Calculated properties

When a surface In atom (bonded to 5 O, and to N of the adsorbate; 1.2 Å below the adsorbate-free surface's top heavy atom) beside intact adsorbed pyridine on clean In₂O₃(111) (bixbyite, space group Ia-3) (surface coverage 0.56 nm⁻²) is calculated with PBEsol ΔSCF on r2SCAN+rVV10 geometries (remark: its calibration, in a metal, may not carry over), the core-level In 3d5/2 binding energy (from the vacuum level of the adsorbate-free surface, calibrated to one measured line) is 449.50 eV.